Within r2SCAN on HSE06 geometries, a B-on-N antisite defect paired with a B-on-N antisite defect (B_N–B_N) in h-BN (at the measured lattice, charge -1, spin 1/2, about Cs symmetry, nucleus: B with 2 N at 1.47 to 1.51 Å and 1 B at 1.69 Å, 1.69 Å from the atom with the most spin, mean of 2 alike) is found to have a boron-11 quadrupole coupling constant (QCC) of 3.23 MHz and a N↑ − N↓ in the atom's Voronoi cell of 0.122 electrons.